BaP2O4H4 in P2/c, #13, neutral missing Ba atom, 44-atom simulation cell, with respect to the elemental phases | LDA (remark: doubtful: it includes the strain energy of another functional's geometry) | ΔE_f: 11.3 eV
Hf2ZrTiS8 in P3m1, neutral Hf vacancy (site 1 of 2), 36-atom cell, from the pure elements | rVV10 | ΔE_f: 7.2 eV
CaMg11Pd in P-1, #2, neutral missing Mg atom (next to 2 Ca, 9 Mg and 1 Pd), 26-atom simulation cell, with respect to the elemental phases | HSE06 (remark: doubtful: it includes the strain energy of another functional's geometry) | ΔE_f: 0.8 eV
SrCuGe in P4/nmm, neutral Ge interstitial, 24-atom cell, from the pure elements | r²SCAN | ΔE_f: 1.3 eV
ordered Hf0.25Zr0.5Ti0.25Si2 in Amm2, #38, neutral missing Zr atom, 36-atom simulation cell, with respect to the elemental phases | HSE06 (remark: doubtful: it includes the strain energy of another functional's geometry) | ΔE_f: 4.0 eV
Ir3Rh5 in Pmm2, #25, neutral missing Ir atom (site 1 of 2), 32-atom simulation cell, Rh-rich chemical potentials | PBEsol | ΔE_f: 2.1 eV
Ta2TiC3 in P-3m1, #164, neutral Ta on the Ti site, 48-atom simulation cell, with respect to the elemental phases | HSE06 (remark: doubtful: it includes the strain energy of another functional's geometry) | ΔE_f: 0.3 eV
Cd5ZnS4Te2 in P3m1, #156, neutral missing Cd atom (site 4 of 5), 36-atom simulation cell, with respect to the elemental phases | r²SCAN | ΔE_f: 1.7 eV
Mg3La4Ag in P4/mmm, #123, neutral interstitial N atom, 32-atom simulation cell, with respect to the elemental phases | PBEsol | ΔE_f: -2.5 eV
Ag3CuIn8 in P422, #89, neutral Ag self-interstitial, 24-atom simulation cell, with respect to the elemental phases | r²SCAN | ΔE_f: 0.8 eV
Ti5Ru4Zn in P4/mmm, neutral Zn-on-Ti antisite (site 3 of 3), 40-atom cell, from the pure elements | r²SCAN | ΔE_f: 1.0 eV
Ba3RuN3 in P63/m, neutral Ru vacancy, 28-atom cell, from the pure elements | PBEsol | ΔE_f: 3.3 eV